First-principles data

formula  case  theory  remark  result
the gas-phase dissociation BBr3(SMe2)⁺ (in loosely held pieces) → BBr3⁺ + Me2S  -  ωB97M-V//ωB97X-D3(BJ)  not checked against measurements; DFT may falsely share the charge between the ion's pieces  dissociation energy at 0 K 2.26 eV
one As atom filling a monovacancy 3.0 Å beneath the Ru(10-10) surface  -  rev-vdW-DF2  -  height of As above the clean surface's top atoms -3.07 Å; displacement of As from the lattice site 0.06 Å; distance from As to the nearest Ru 2.65 Å; Bader charge of As 0.00 e; largest displacement of a host atom 0.04 Å
bilayer HfSe2 stacked AbC AcB with one layer rotated in plane by 180°  sites lettered from the bottom, anions in capitals, in an applied vertical field D/ε0, positive upward, atoms held fixed, steps are vacuum above minus below, without the applied field's own drop  DFT-LDA  not checked against measurements; rough where the gap nearly closes  electrostatic potential step at 2 V/nm 2215.4 mV
amorphous gallium zinc oxide with an atomic Ga:Zn ratio of 1:5  O atom (bonded to 1 Ga and 2 Zn at 1.79 to 1.97 Å), defect-free, quenched sample 2  r2SCAN with semicore states  such values missed their lab check; a learned potential made the glass  quadrupole coupling C_Q of ¹⁷O 4.06 MHz